Simulation summary

## CsCuCo2Cl6 (space group C2/c)
r2SCAN+U+rVV10 results
magnitude of CQ(Cu): 19.1 MHz
frequency of the uppermost Cu NQR line: 9.53 MHz
Vzz at the Co nucleus: 2.96 ×10²¹ V/m²
cobalt electric field gradient (EFG) asymmetry parameter: 0.84
magnitude of CQ(Co): 30.0 MHz
frequency of the uppermost Co NQR line: 5.95 MHz

## Mg2ZrNi9 (space group R-3m)
DFT-r2SCAN results
magnitude of CQ(Zr): 35.8 MHz
frequency of the uppermost Zr NQR line: 10.7 MHz

## ordered Cs0.5Rb0.5CaP (space group P4mm)
r2SCAN+rVV10 results
magnitude of CQ(Rb): 6.59 MHz
frequency of the uppermost Rb NQR line: 3.29 MHz
Vzz at the Ca nucleus: 2.47 ×10²¹ V/m²
calcium electric field gradient (EFG) asymmetry parameter: 0.06
magnitude of CQ(Ca): 2.44 MHz
frequency of the uppermost Ca NQR line: 0.522 MHz

## LaFe9Al4 (space group I4/mcm)
DFT-r2SCAN results
magnitude of CQ(Al): 6.33 MHz
frequency of the uppermost Al NQR line: 1.90 MHz

## LaAu3Zn (space group Pnma)
DFT-r2SCAN results
magnitude of CQ(Zn): 14.8 MHz
frequency of the uppermost Zn NQR line: 4.07 MHz

## CoRuTe4 (space group P21/c)
DFT-r2SCAN results
magnitude of CQ(Ru): 53.6 MHz
frequency of the uppermost Ru NQR line: 15.6 MHz

## NbZnAl2 (space group I-4m2)
DFT-r2SCAN results
magnitude of CQ(Zn): 10.7 MHz
frequency of the uppermost Zn NQR line: 3.21 MHz

## BaBeNpN3 (space group P-1)
DFT-r2SCAN results
magnitude of CQ(Be): 1.20 MHz
frequency of the uppermost Be NQR line: 0.636 MHz

## LaPdZn11 (space group C2/m)
DFT-r2SCAN results
magnitude of CQ(Pd): 15.7 MHz
frequency of the uppermost Pd NQR line: 4.42 MHz

## Mn2Zn (space group I4/mmm)
DFT-r2SCAN results
magnitude of CQ(Zn): 0.870 MHz
frequency of the uppermost Zn NQR line: 0.261 MHz

## Co2MnO6 (space group Cmce)
r2SCAN+U+rVV10 results
magnitude of CQ(Mn): 19.5 MHz
frequency of the uppermost Mn NQR line: 5.85 MHz

## CuGaCrSe4 (space group P4_122)
DFT-r2SCAN results
magnitude of CQ(Ga): 1.10 MHz
frequency of the uppermost Ga NQR line: 0.556 MHz
Vzz at the Cr nucleus: -0.48 ×10²¹ V/m²
chromium electric field gradient (EFG) asymmetry parameter: 0.02
magnitude of CQ(Cr): 1.73 MHz
frequency of the uppermost Cr NQR line: 0.867 MHz

## La5PdCu2 (space group I4/mcm)
DFT-r2SCAN results
magnitude of CQ(Cu): 29.0 MHz
frequency of the uppermost Cu NQR line: 14.7 MHz

## KBa2Nb3O10 (space group P4/mmm)
DFT-r2SCAN results
magnitude of CQ(Ba): 16.3 MHz
frequency of the uppermost Ba NQR line: 8.15 MHz

## Ti6ZnC (space group R-3)
DFT-r2SCAN results
magnitude of CQ(Zn): 1.32 MHz
frequency of the uppermost Zn NQR line: 0.395 MHz
Vzz at the C nucleus: -0.11 ×10²¹ V/m²
carbon electric field gradient (EFG) asymmetry parameter: 0.00

## Ga2Nb3S6 (space group R32)
r2SCAN+rVV10 results
magnitude of CQ(S): 4.74 MHz
frequency of the uppermost S NQR line: 2.49 MHz